Calculated properties

- xieite (FeCr₂O₄), neutral iron vacancy, 42-site supercell: r2SCAN (remark: doubtful: the moment doesn't fit the electron count, so bands are partly filled on this k-mesh) net spin moment of the cell 3.345 μB, largest spin moment on one atom 3.712 μB
- La5Bi4Sb (Immm): r2SCAN density of states within about 0.4 eV of the Fermi level 0.126 states/eV per atom
- Ca₅Ag (#123): PET-OMAD-S (machine-learned potential) formation energy -0.1 eV per atom
- Hf2ZrPd4Si4 (Immm): WC (remark: doubtful: it includes the strain energy of another functional's geometry) formation energy -0.9 eV per atom
- Nb8As3P5 (Cmm2), neutral P vacancy (site 2 of 3), 32-atom cell, from the pure elements: PET-MAD-S 1.6 (machine-learned potential) formation energy 4.2 eV
- ZnCdSn₂Sb₄ (#82): PBEsol+D3 (remark: doubtful: it includes the strain energy of another functional's geometry) formation energy 0.0 eV per atom
- Zr₅Pb₃ (#193), hafnium incorporated on the zirconium sublattice (8-fold site), substitution level 1/20: HSE06 density of states within about 0.4 eV of the Fermi level 0.472 states/eV per atom
- KBiSTe (#160): DD-r2SCANH calculated widest gap near the Fermi level 2.229 eV, calculated gap between filled and empty levels 2.229 eV
- Y₄ScAlO₉ (#14): PBEsol transverse speed of sound in a polycrystal 3.537 km/s, elastic Debye temperature 489.0 K
- Au5Sn (R32): HSE12 density of states within about 0.4 eV of the Fermi level 0.228 states/eV per atom
- Ti₅Pt₃ (#115), copper incorporated on the platinum sublattice (12-fold site), substitution level 1/12: r2SCAN+rVV10 substitution energy 2.2 eV
- La5Ir2Zn5 (C2/m), (100) surface, 11.5 Å film: MS-PBEl work function 2.5 eV